Computed values

Ti7Al6 (R-3m), (11-20) face by r2SCAN meta-GGA -> surface energy per unit area 1.76 J/m²
ReNi7 (Fm-3m), (331) face by r2SCAN meta-GGA -> surface energy per unit area 2.59 J/m²
Na3Cu2FeO6 (C2/m), (10-1) surface by r²SCAN+U -> surface energy per unit area 0.71 J/m²
Sc3TaOs4 (Im-3m), (310) face by r2SCAN meta-GGA -> surface energy per unit area 2.74 J/m²
MgCd4Se5 (I-4), (132) surface by r²SCAN+rVV10 -> surface energy per unit area 0.51 J/m²
Sr2ScNbO6 (P2_1/c), (10-1) face by r²SCAN+rVV10 -> surface energy per unit area 1.52 J/m²
La2NiN (Cmcm), (010) face, spin polarization neglected by r2SCAN meta-GGA -> surface energy per unit area 0.64 J/m²
14H-SiC (P3m1), (11-21) surface by r2SCAN meta-GGA (remark: may be polar) -> surface energy per unit area 3.27 J/m²; vs experiment: SiC (phase not stated): mean surface energy 2.8 J/m² (ceramic)
Be2SnSiSb4 (I-4), (114) surface by r2SCAN meta-GGA -> surface energy per unit area 0.70 J/m²
Ga2GeO5 (P2_1/c), (110) face by r²SCAN+rVV10 -> surface energy per unit area 0.81 J/m²
tetragonal scheelite BiVO4, (001) face by r2SCAN meta-GGA -> surface energy per unit area 0.43 J/m²
Nb3O (R-3c), (10-14) face by r2SCAN meta-GGA -> surface energy per unit area 2.09 J/m²
Y4Pd3Ga16 (P4/mmm), (110) face by r2SCAN meta-GGA -> surface energy per unit area 1.06 J/m²
Sc6Ni16Ge7 (Fm-3m), (110) surface by r2SCAN meta-GGA -> surface energy per unit area 1.76 J/m²
magnetoplumbite-type SrAl12O19, (10-10) face by r²SCAN+rVV10 -> surface energy per unit area 2.25 J/m²
SrW2O6 (C2/m), (001) face by r2SCAN meta-GGA -> surface energy per unit area 0.93 J/m²
pyrochlore La2Hf2O7 (Fd-3m), (110) face by r²SCAN+rVV10 -> surface energy per unit area 1.63 J/m²
CaNiIn4 (Cmcm), (010) surface, no spin by r2SCAN meta-GGA -> surface energy per unit area 0.82 J/m²
Zr2Fe3Si (P6_3/mmc), (11-20) face by r2SCAN meta-GGA -> surface energy per unit area 2.35 J/m²
SrPdSnSb (Cmcm), (010) face by r²SCAN+rVV10 -> surface energy per unit area 0.79 J/m²
LaGaBi2 (P6/mmm), (20-21) face by r2SCAN meta-GGA -> surface energy per unit area 0.67 J/m²
Al2SnTe (I-42d), (102) face by r²SCAN+rVV10 -> surface energy per unit area 0.71 J/m²
LaBi3Te6 (P2_1/m), (100) face by r²SCAN+rVV10 -> surface energy per unit area 0.38 J/m²
MnFeGa (Pnma), (001) face by r2SCAN meta-GGA -> surface energy per unit area 1.67 J/m²
Sr2Ga (C2/m), (100) surface by r²SCAN+rVV10 -> surface energy per unit area 0.42 J/m²
Hf3O3N2 (Cmcm), (023) face by r²SCAN+rVV10 -> surface energy per unit area 1.47 J/m²
Zn2PN3 (Cmc2_1), (100) face by r2SCAN meta-GGA -> surface energy per unit area 1.40 J/m²
Sr5V3O12F (P6_3/m), (0001) face by r2SCAN meta-GGA -> surface energy per unit area 0.62 J/m²
Ni2Si (I4/mmm), (101) face, spin polarization neglected by r2SCAN meta-GGA -> surface energy per unit area 1.58 J/m²
zincospiroffite (Zn2Te3O8), (201) face by r2SCAN meta-GGA -> surface energy per unit area 0.40 J/m²
Ni2Ga (P6_3/mmc), (21-30) face, spin polarization neglected by r2SCAN meta-GGA -> surface energy per unit area 1.94 J/m²
Cd4BeSe5 (I-4), (121) face by r²SCAN+rVV10 (remark: may be polar) -> surface energy per unit area 0.67 J/m²